The reaction O-H* + AlMe2(OiPr) → O-AlMe(OiPr)* + CH4 (first ligand exchange) on hydroxylated (101) surface of α-cristobalite SiO2, 4.9 OH nm⁻², all single silanols (A = 1.63 nm² per surface cell) was studied in rev-vdW-DF2//r²SCAN+rVV10 (remark: r2SCAN+rVV10 missed its lab check on barriers), where its activation barrier relative to the adsorbed state equals 0.54 eV, its E_TS − E(separated reactants) equals -0.90 eV and its E_a,rev (from adsorbed products) equals 2.21 eV.
Within rev-vdW-DF2//r²SCAN+rVV10, the reaction ZrCl4 → ZrCl3* + Cl* (dissociative adsorption) on unpassivated monoclinic HfO2(-111) surface (A = 1.31 nm² per surface cell) (remark: r2SCAN+rVV10 missed its lab check on barriers) is found to have an activation barrier relative to the adsorbed state of 0.45 eV, an E_TS − E(separated reactants) of -2.44 eV and a reverse reaction barrier of 0.18 eV.
The reaction SiH2Cl2(g) → SiH2Cl* + Cl* (dissociative adsorption) at neighbouring atoms of two dimers in one row (bare Ge and bare Ge) on otherwise hydrogen-covered silicon (001)-(2×1) surface (A = 2.36 nm² per surface cell) was studied in rev-vdW-DF2//r²SCAN+rVV10 (remark: r2SCAN+rVV10 missed its lab check on barriers; a barrierless path may exist), where its activation barrier relative to the adsorbed state equals 0.28 eV, its E_TS − E(separated reactants) equals -0.31 eV, its reverse reaction barrier equals 1.40 eV and its ΔE‡_overall, largest rise from any state to a subsequent one equals 0.28 eV.
Within HSE06-D3(BJ)//r²SCAN+rVV10, the reaction H(g) + F* → HF(g) (abstraction by a radical) at a surface C atom on otherwise H-terminated 4H-SiC(000-1) (H on an adjacent C atom, 0.98 nm² surface cell) (remark: r2SCAN+rVV10 missed its lab check on barriers) is found to have an energy barrier relative to the adsorbed reactants of 0.64 eV, a barrier height measured from the separated reactants of 0.61 eV, an activation barrier for the reverse reaction, starting from the adsorbed products of 2.65 eV and a maximum rise in energy from any state to a later one on the full reaction and desorption profile of 0.64 eV.
The reaction SnH2* → SnH* + H* (decomposition of an adsorbed fragment; the group's H moves to a surface Si atom that is bonded to its site) bridging neighbouring atoms of two dimers in one row (Si and Si) on otherwise adsorbate-free Si(001)-(2×1) (A = 2.36 nm² per surface cell) was studied in RPBE//r²SCAN+rVV10 (remark: r2SCAN+rVV10 missed its lab check on barriers; a state with two lone dangling bonds may have a lower, spin-polarized form), where its reaction barrier equals 0.37 eV and its reverse reaction barrier equals 0.99 eV.
Within r²SCAN+rVV10, the etch step (*N)2TiF2 + H2O(g) → (*N)TiF2(OH) + *NH (H2O breaking the Ti-N back bond; once the site has reacted with 1 HF; Ti in place of the reacting Si atom; the site also has a dative bond to *NH2) on (0001)-oriented β-Si3N4 covered by NH2 and NH species at respective areal densities of 6.0 and 6.0 per nm² (simulation cell of 1.50 nm²) (remark: this method missed its lab check on barriers) is found to have an activation barrier relative to the adsorbed reactants of 0.49 eV, an energy of the transition state with respect to the infinitely separated reactants of -0.05 eV and an activation energy of the reverse reaction of 0.27 eV.